unsupported (001) nanosheet comprising 3 cationic layers of orthorhombic Pca21-ZrO2, polar c axis, 1 O²⁻ moved from the negative face to the positive face per 1×2 surface supercell of 53 Å² / r²SCAN+rVV10 (remark: not checked against measurements; it may have no barrier to the lower form; only metastable; the k-mesh can miss a band edge) / electron affinity of the P+ face measured from the bulk E_C: 3.94 eV / electron affinity from the bulk CBM at the negative polar surface: 3.25 eV
vacuum-separated Hf0.5Zr0.5O2 (011) slab containing 8 cation layers and constructed from the monoclinic structure (space group P21/c), ordering: alternating Hf/Zr planes, surface substitution: O → 2 F, substitutions per face per cell: 1, cell area: 38 Å² / r²SCAN+rVV10 (remark: not checked against measurements; the k-mesh can miss a band edge) / bulk-referenced EA on the higher-vacuum-level side of the slab: 4.00 eV / electron affinity from the bulk CBM at the surface with the lower vacuum level: 3.97 eV
unsupported (100) nanosheet comprising 6 cationic layers of orthorhombic Pca21-HfO2, polar axis ∥ c, surface O-to-Cl exchange (2 Cl per O) at a coverage of 1 exchanged O per 25 Å² on each face / one-shot HSE06 on r²SCAN+rVV10 orbitals and geometries (remark: not checked against measurements; the k-mesh can miss a band edge) / EA (bulk band edge, mean of both faces): 3.15 eV